Computed values

When a surface Ti atom (bonded to H and 8 Si, and to C of the adsorbate; 0.1 Å above the adsorbate-free surface's top heavy atom) beside intact adsorbed GaMe3 on clean C54-TiSi2(001) (coverage 0.64 per nm²) is calculated with PBEsol ΔSCF on r2SCAN+rVV10 geometries (remark: its lab check passed, but had no case like this; the thin slab distorts; the surface is metastable, as it has a lower form; at best metastable, as a reacted form is lower), the Ti 2p3/2 relative binding energy (substrate line set to zero) is 0.62 eV. When a Br atom (bonded to Al; accepting an H bond from O; one of 3 alike) of intact adsorbed AlBr3 on hydroxylated α-Al2O3(0001) surface with 15.3 bridging OH groups per nm² (coverage 0.73 per nm²) is calculated with PBEsol ΔSCF on r2SCAN+rVV10 geometries (remark: its lab check passed, but had no case like this), the Br 3d5/2 BE (vs. E_vac of the adsorbate-free surface, one-point calibration to experiment) is 72.33 eV. When an O atom (bonded to 2 In and 2 Zn at 1.97 to 2.34 Å) in In-Ga-Zn oxide (amorphous, 1:1:4 metal atomic ratio) (defect-free, quenched sample 4) is calculated with r2SCAN (remark: such values missed their lab check; a learned potential made the glass; the sign means little, as η is near 1), the nuclear quadrupole coupling constant C_Q of ¹⁷O is -2.48 MHz and the asymmetry parameter of the nuclear quadrupole interaction is 0.98. When the Σ9 (114)[1-10] symmetric tilt grain boundary in rock-salt MgO is calculated with r2SCAN, the site-to-nucleus distance of the largest interstitial site is 2.54 angstrom.